With HSE06, we obtain for HfPdGa (space group P-62m) a B_0 of 156 GPa.

With MACE-MPA-0 (machine-learned potential), we obtain for Ti2TaNi (space group P4/mmm) (remark: doubtful: it relaxed to a cell whose proportions differ from the given one's by over 8%) a B_0 of 153 GPa.

Calculations on MnCrP2 (space group P63/mmc, #194) with GGA-PBEsol yield a B_0 of 182 GPa.

With GGA-PBEsol, we obtain for CaRh3Ge2 (space group P6/mmm, #191) a B_0 of 155 GPa.

Calculations on Mg2GdCu (space group I4/mmm, #139) (using the Mg2GdAg cell parameters) with MACE-MPA-0 (machine-learned potential) yield a B_0 of 37 GPa.

With GGA-PBEsol, we obtain for Fe14AlSn (space group Cmmm, #65) a B_0 of 175 GPa.

With GGA-PBEsol, we obtain for LiLaS2 (space group R-3m, #166) a B_0 of 45 GPa.

With PET-OMat-S+D3(BJ) (machine-learned potential), we obtain for Be4MgTe5 (space group I-4m2, #119) a B_0 of 54 GPa.

With GGA-PBEsol, we obtain for LiNi2Al (space group P4/mmm) a B_0 of 112 GPa.

Calculations on Co2Ni2GeSi (space group P4mm, #99) with GGA-PBEsol yield a B_0 of 204 GPa.

With PET-MAD-S 1.6 (machine-learned potential), we obtain for RbKNaP (space group P63mc) a B_0 of 16 GPa.

Calculations on Sc3RuIr2In3 (space group P-62m, #189) with PET-OMAD-S (machine-learned potential) yield a B_0 of 130 GPa.

Calculations on NiPtSi2 (space group Pmc21, #26) (using the IrPtSi2 cell parameters) with GGA-PBEsol yield a B_0 of 122 GPa.

Calculations on Mg2Ga2Sn3 (space group P-1, #2) with PET-MAD-S 1.6 (machine-learned potential) (remark: doubtful) yield a B_0 of 46 GPa.

With r²SCAN, we obtain for NbVN (space group P4/nmm) a B_0 of 278 GPa.

With HSE06, we obtain for Co4Al3Si (space group R3, #146) a B_0 of 196 GPa.